- ordered Cd0.5Zn0.5O in P3m1: PBE (remark: doubtful: so small a gap may close between the k-points) computed E_gap 0.04 eV